Computed values

PBEsol run on MgCd2S3, (10-10) film, about 10 Å thick ({211} on the underlying cubic axes), with Zn for the outermost Cd finished: nearest-neighbor distance averaged over all atoms = 2.412 Å, thickness t measured between outermost atomic centres = 8.506 Å, nearest-neighbor distance between a substituted site and the rest of the film = 2.228 Å
r2SCAN+rVV10 run on CuSeTl [P4/nmm], two-dimensional crystal, 2L finished: nearest-neighbor distance averaged over all atoms = 2.723 Å
r2SCAN run on GeIrTi [Pnma], (001)-oriented surface, t_film = 11.0 Å finished: nearest-neighbor distance averaged over all atoms = 2.520 Å, slab thickness between the outermost nuclei = 9.861 Å, shortest interatomic distance = 2.405 Å
HSE06 run on CdSSe4Zn4 [I-4m2], (100)-oriented surface, t_film = 6.0 Å finished: nearest-neighbor distance averaged over all atoms = 2.413 Å, slab thickness between the outermost nuclei = 4.534 Å, shortest interatomic distance = 2.308 Å
PBEsol run on Pt, (10-10) thin film, t ≈ 10 Å, outermost Pt atoms replaced with Ag finished: nearest-neighbor distance averaged over all atoms = 2.685 Å, thickness t measured between outermost atomic centres = 7.278 Å, nearest-neighbor distance between a substituted site and the rest of the film = 2.788 Å
r2SCAN run on InLa2Ni2 [P4/mbm], (100)-oriented surface, t_film = 7.5 Å finished: nearest-neighbor distance averaged over all atoms = 2.591 Å, slab thickness between the outermost nuclei = 6.581 Å, shortest interatomic distance = 2.443 Å
r2SCAN+D3(BJ) run on Ga2SSe [Imm2], two-dimensional crystal, 1 layer thick finished: nearest-neighbor distance averaged over all atoms = 2.362 Å, thickness t measured between outermost atomic centres = 4.834 Å, a = 3.665 Å, b lattice parameter = 6.336 Å
r2SCAN run on α-O4Sr2V [I4/mmm], (100)-oriented surface, t_film = 7.6 Å finished: nearest-neighbor distance averaged over all atoms = 2.073 Å, slab thickness between the outermost nuclei = 6.199 Å, shortest interatomic distance = 1.797 Å
HSE06+D3 run on InSiS3 [P-31m], sheet, 1 layer finished: nearest-neighbor distance averaged over all atoms = 2.237 Å, thickness t measured between outermost atomic centres = 3.349 Å, a = 6.196 Å
r2SCAN+rVV10 run on MoVPt2Se8 [P2], sheet, 2 layers finished: nearest-neighbor distance averaged over all atoms = 2.462 Å, thickness t measured between outermost atomic centres = 9.562 Å, mean interlayer distance = 6.052 Å
PBEsol run on CKN [Cc], (010)-oriented surface, t_film = 8.7 Å finished: nearest-neighbor distance averaged over all atoms = 1.703 Å, slab thickness between the outermost nuclei = 6.680 Å, shortest interatomic distance = 1.174 Å
r2SCAN run on Cr2MnO8W [Cmmm], (100)-oriented surface, t_film = 9.5 Å (remark: not the ground state) finished: nearest-neighbor distance averaged over all atoms = 1.869 Å, slab thickness between the outermost nuclei = 8.944 Å, shortest interatomic distance = 1.778 Å